Computed values

formula & space group & case & method & remark & E_form [eV per atom] \\
\hline
monoclinic Zr₅NO₂ & C2/c, no. 15 & - & DFT-r2SCAN & - & -1.9 \\
tetragonal Hf₃Sc₃Ru₄Ni₂ & I4/mmm, no. 139 & - & DFT-HSE06 & - & -0.8 \\
trigonal Pt₂PdSe₆ & P-31m, no. 162 & - & DFT-r2SCAN & doubtful: it includes the strain energy of another functional's geometry & -0.4 \\
orthorhombic La₆Ag₅Al & Cmmm, no. 65 & - & DFT-r2SCAN & - & -0.3 \\
2H-strontium nickelate & - & - & DFT (LDA) & doubtful: it includes the strain energy of another functional's geometry & -2.0 \\
triclinic ordered Ba₀.₅Sr₀.₂₅Ca₀.₂₅Se₀.₇₅S₀.₂₅ & P1, no. 1 & - & DFT-r2SCAN & - & -2.4 \\
orthorhombic NiPdSn₈ & C222, no. 21 & - & PET-OMat-S (machine-learned potential) & - & -0.2 \\
Y5ZrSb6 & C2/m & - & r²SCAN-L & doubtful: it includes the strain energy of another functional's geometry & -1.2 \\
Fe3Sn & Fm-3m & - & DFT-r2SCAN & - & 0.1 \\
Y2VAsO8 & I-4m2 & - & rSCAN & doubtful: it includes the strain energy of another functional's geometry & -3.0 \\
hexagonal Na₃Ba₃AsSb₂ & P-62m, no. 189 & - & DFT-PBEsol & - & -0.9 \\
rhombohedral SrPtAl₂ & R-3m, no. 166 & - & DFT-r2SCAN & - & -0.8 \\
cubic bismuth orthosilicate & I-43d, no. 220 & - & MACE-MPA-0+D3(BJ) (machine-learned potential) & - & -2.3 \\
hexagonal Nb₄GaC₂P & P-6m2, no. 187 & - & DFT-r2SCAN & - & -0.8 \\
orthorhombic SrAgZn₂In & Imm2, no. 44 & - & DFT-PBEsol & - & -0.2 \\
orthorhombic ordered LaAl₂Sn₁.₅Si₀.₅ & Amm2, no. 38 & - & PET-OMat-S (machine-learned potential) & doubtful: it relaxed to a cell whose proportions differ from the given one's by over 8% & -0.3 \\
rhombohedral RuPt₂Al₄ & R-3m, no. 166 & - & DFT-r2SCAN & - & -1.0 \\
CsKOs2F12 & R-3m & - & DFT (LDA) & doubtful: it includes the strain energy of another functional's geometry & -2.5 \\
orthorhombic TiSnTe₄ & Cmc2₁, no. 36 & - & PET-OMAD-S (machine-learned potential) & doubtful: it includes the strain energy of another functional's geometry & -0.4 \\
monoclinic ordered W₀.₂Mo₀.₈Se₂ & Cm, no. 8 & sheet, 1 monolayer & optPBE-vdW & doubtful: it includes the strain energy of another functional's geometry & -0.6 \\
monoclinic WMo₂Se₃Te₃ & Cm, no. 8 & - & PET-OMat-S+D3(BJ) (machine-learned potential) & - & -0.4 \\
triclinic AgAu₃Hg₄SeS₃ & P1, no. 1 & - & PET-MAD-S 1.6 (machine-learned potential) & - & -0.2 \\
tetragonal Hf₅Se₄ & I4/m, no. 87 & - & PET-MAD-S 1.6 (machine-learned potential) & - & -1.0 \\
Sc3BiS6 & P21/m & - & PET-OMat-S (machine-learned potential) & - & -1.5 \\